anatase TiO2 with 2 In for Ti and 1 Mo for Ti in 16 formula units, lowest arrangement found, stress-free, space group P-4m2, the ideal anatase cell's axes a ≤ b, single domain at 0 K and fixed strain by LDA (remark: the same calculation in r2SCAN+rVV10 missed its lab check; a very soft mode makes the permittivity uncertain along one axis; functionals disagree over twofold along one direction; functionals disagree on whether it's polar) → lowest principal static k-value 22.6, intermediate principal static dielectric constant 373, largest eigenvalue of the static dielectric tensor 373
Ruddlesden-Popper Sr5Ti4O13 with 4 Ba for Sr in 2 formula units, lowest arrangement found, stress-free, space group Fmm2, the ideal Ruddlesden-Popper cell's axes a ≤ b, single domain at 0 K and fixed strain by PBEsol (remark: the same calculation in r2SCAN+rVV10 missed its lab check; functionals disagree on how polar it is; the cell is polar, so this may be a frozen ferroelectric's response) → lowest principal static k-value 57.5, intermediate principal static dielectric constant 168, largest eigenvalue of the static dielectric tensor 241
rutile TiO2 with 1 Dy for Ti and 1 F for O in 16 formula units, lowest arrangement found, stress-free, space group Cm, the ideal rutile cell's axes a ≤ b, single domain at 0 K and fixed strain by r2SCAN+rVV10 with PBEsol's Born charges and ε∞ (remark: this method missed its lab check; the rutile cell can't hold a distortion that may lower it; the cell is polar, so this may be a frozen ferroelectric's response; undoped rutile TiO2 comes out much too soft) → lowest principal static k-value 45.8, intermediate principal static dielectric constant 232, largest eigenvalue of the static dielectric tensor 238
(La, Na) co-doped SrHfO3 perovskite (1 La and 1 Na on Sr sites per 8 f.u.), stress-free Pm cell, most stable ordering found, pseudocubic frame with a ≤ b ≤ c, single-domain state at 0 K, strain held fixed by r2SCAN+rVV10 with PBEsol's Born charges and ε∞ (remark: this method missed its lab check; its force constants are noisier than usual) → lowest principal static k-value 25.8, intermediate principal static dielectric constant 26.6, largest eigenvalue of the static dielectric tensor 30.1
(Sc, Nb) co-doped BaZrO3 perovskite (1 Sc and 1 Nb on Zr sites per 8 f.u.), lowest-energy ordering found, zero-stress cell, space group C2/m, pseudocubic lattice parameters a ≤ b ≤ c, single domain at 0 K under fixed strain by PBEsol (remark: the same calculation in r2SCAN+rVV10 missed its lab check) → lowest principal static k-value 58.0, intermediate principal static dielectric constant 75.0, largest eigenvalue of the static dielectric tensor 85.7
PbTiO3 crystallized in a perovskite lattice, film orientation: (110), biaxial strain: 0%, space group: P1, axes: pseudocubic with a ≤ b, single domain, temperature: 0 K, fixed strain by r2SCAN+rVV10 with PBEsol's Born charges and ε∞ (remark: this method missed its lab check; the cell is polar, so this may be a frozen ferroelectric's response) → lowest principal static k-value 27.4, intermediate principal static dielectric constant 115, largest eigenvalue of the static dielectric tensor 410